First-principles data

1. tetragonal ZnAl2SnN4 (zinc aluminum tin nitride) [I-42m, #121]: PBEsol (remark: without LO-TO splitting) ω_max(Γ) 668 1/cm
2. tetragonal Cs2Lu2Bi2S (cesium lutetium bismuth sulfide) [I4/mmm, #139]: PET-OMat-S (machine-learned potential) (remark: without LO-TO splitting) ω_max(Γ) 312 1/cm